DFT results

N at the Ir(111)/α-quartz SiO$_2$(0001) coincidence interface with O-terminated SiO$_2$ (most stable site, solute coverage 1 atom per 0.83 nm², 13:4 coincidence cell, 13.9° rotation, SiO$_2$ strained -0.4% and -0.4%) was studied in r2SCAN meta-GGA (remark: an idealized interface, with no sites tried inside the SiO2; the partner has distorted), where its d$_{min}$(N-Ir) at the N solute equals 1.84 Å, its N solute charge from Bader analysis equals -0.80 e and its Voronoi atomic volume of segregated N equals 12.0 Å^3.